O vacancy decorated with 2 F atoms near the amorphous Al$_{2}$O$_{3}$/amorphous In$_{3}$GaZn$_{2}$O$_{8}$ interface, depth in a-In$_{3}$GaZn$_{2}$O$_{8}$ = 0.4 Å, relative to interface 1 by DFT-HSE06 (remark: one site in one model; a lower structure may be missing; not checked against measurements) => passivation energy with respect to molecular F$_{2}$ for E$_{F}$ at midgap of amorphous In$_{3}$GaZn$_{2}$O$_{8}$ (exothermic < 0) -4.43 eV, passivation energy from 2 HF with H$_{2}$ as by-product, negative when exothermic, Fermi level mid-gap in amorphous In$_{3}$GaZn$_{2}$O$_{8}$ 1.38 eV
O vacancy with added F near the interface of Al2O3 on GaN(0001), interface 1 between GaN (Ga face, (0001)) and amorphous Al$_{2}$O$_{3}$, 0.8 Å into the Al$_{2}$O$_{3}$ by DFT-HSE06 (remark: one site in one model; a lower structure may be missing; not checked against measurements) => passivation reaction energy E$_{r}$ (products minus reactants) using F$_{2}$ molecules as the reference, with the Fermi level halfway between the GaN band edges -5.07 eV, passivation reaction energy (negative if exothermic) from HF, releasing 1/2 H2 (Fermi level at mid-gap of GaN) -2.16 eV
an O vacancy with added F near the interface of amorphous Al2O3 on amorphous InGaZnO4, 2.0 Å into the amorphous Al2O3 from interface 1 by DFT-r2SCAN (remark: one site in one model; a lower structure may be missing; not checked against measurements) => passivation energy with respect to molecular F$_{2}$ for E$_{F}$ at midgap of amorphous InGaZnO$_{4}$ (exothermic < 0) -4.49 eV, passivation reaction energy with HF as source and 1/2 H$_{2}$ as by-product, E$_{F}$ at mid-gap of amorphous InGaZnO$_{4}$ (negative if exothermic) -1.67 eV
an N dangling bond (backed by two Si) with added F near the interface of nitrided SiO2 on Si(001), 2.0 Å into the amorphous SiO2 from interface 2 by DFT-r2SCAN (remark: one site in one model; the site was built around H, so may be tight; a lower structure may be missing; not checked against measurements) => energy change on passivation, with atoms exchanged with F$_{2}$ molecules and the Fermi level at the centre of the silicon band gap (negative if energy is released) -0.98 eV, energy change on passivation by HF, giving off 1/2 H$_{2}$, with the Fermi level at the centre of the silicon band gap (negative if energy is released) 1.84 eV
a Si dangling bond (backed by three Si) with added F near the interface of HfO2 on Si(001), 0.7 Å into the Si from interface 2, the lower (001) face of Si against HfO2 by DFT-r2SCAN (remark: one site in one model; the site was built around H, so may be tight; a lower structure may be missing; the passivant also bonds to other atoms; not checked against measurements) => energy change on passivation, with atoms exchanged with F$_{2}$ molecules and the Fermi level at the centre of the silicon band gap (negative if energy is released) -4.78 eV, energy change on passivation by HF, giving off 1/2 H$_{2}$, with the Fermi level at the centre of the silicon band gap (negative if energy is released) -1.96 eV
O vacancy with 2 added F near the a-SiO$_{2}$/a-InGaZnO$_{4}$ interface (model 2), depth in a-InGaZnO$_{4}$ = 0.5 Å, relative to interface 1 by HISS (remark: one site in one model; includes a wider rearrangement of the stack; a lower structure may be missing; not checked against measurements) => passivation energy with respect to molecular F$_{2}$ for E$_{F}$ at midgap of amorphous InGaZnO$_{4}$ (exothermic < 0) -6.23 eV, passivation energy from 2 HF with H$_{2}$ as by-product, negative when exothermic, Fermi level mid-gap in amorphous InGaZnO$_{4}$ -0.15 eV
an O vacancy with added F near the interface of amorphous HfO2 on amorphous In2O3, 6.5 Å into the amorphous In2O3 from interface 1 by DFT-r2SCAN (remark: one site in one model; a lower structure may be missing; not checked against measurements) => passivation energy with respect to molecular F$_{2}$ for E$_{F}$ at midgap of amorphous In$_{2}$O$_{3}$ (exothermic < 0) -3.98 eV, passivation reaction energy with HF as source and 1/2 H$_{2}$ as by-product, E$_{F}$ at mid-gap of amorphous In$_{2}$O$_{3}$ (negative if exothermic) -1.16 eV
complex of added F and an As dangling bond (back bonds to two Ga and one In) in the vicinity of the Al$_{2}$O$_{3}$–In$_{0.5}$Ga$_{0.5}$As(110) interface, depth 1.0 Å in In$_{0.5}$Ga$_{0.5}$As, interface 2 = lower (110) In$_{0.5}$Ga$_{0.5}$As face meeting Al$_{2}$O$_{3}$ by HISS (remark: one site in one model; the site was built around H, so may be tight; a lower structure may be missing; the passivant also bonds to other atoms; not checked against measurements) => passivation reaction energy E$_{r}$ (products minus reactants) using F$_{2}$ molecules as the reference, with the Fermi level halfway between the In$_{0.5}$Ga$_{0.5}$As band edges -2.48 eV, passivation reaction energy (negative if exothermic) from HF, releasing 1/2 H2 (Fermi level at mid-gap of In0.5Ga0.5As) 0.56 eV
oxygen vacancy with incorporated fluorine near the interface between amorphous HfO$_{2}$ and the amorphous InGaZnO$_{4}$ beneath it, depth in a-InGaZnO$_{4}$ = 1.0 Å, relative to interface 1 by DFT-HSE06 (remark: one site in one model; includes a wider rearrangement of the stack; a lower structure may be missing; not checked against measurements) => passivation energy with respect to molecular F$_{2}$ for E$_{F}$ at midgap of amorphous InGaZnO$_{4}$ (exothermic < 0) -2.29 eV, passivation reaction energy with HF as source and 1/2 H$_{2}$ as by-product, E$_{F}$ at mid-gap of amorphous InGaZnO$_{4}$ (negative if exothermic) 0.62 eV